First-principles data

When gaseous ZnH(vinyl) (name: hydrido(vinyl)zinc) is calculated with ωB97M-V//ωB97X-D3(BJ) (remark: more diffuse functions might bind the anion more; the ion is at best metastable), the Zn 4s share of the extra electron's orbital in the relaxed anion is 27 %, the H 1s share of the extra electron's orbital in the relaxed anion is 11 %, the C 2p share of the extra electron's orbital in the relaxed anion is 6 %, the C 2s share of the extra electron's orbital in the relaxed anion is 4 %, the share of the extra electron's orbital in the relaxed anion that lies outside the free atoms' occupied shells is 51 % and the root-mean-square radius of the extra electron's orbital in the relaxed anion is 2.6 Å.
When gaseous ZnCl2 (name: zinc dichloride) is calculated with ωB97M-V//ωB97X-D3(BJ), the Zn 4s share of the extra electron's orbital in the relaxed anion is 56 %, the Cl 3p share of the extra electron's orbital in the relaxed anion is 23 %, the share of the extra electron's orbital in the relaxed anion that lies outside the free atoms' occupied shells is 17 % and the root-mean-square radius of the extra electron's orbital in the relaxed anion is 2.1 Å.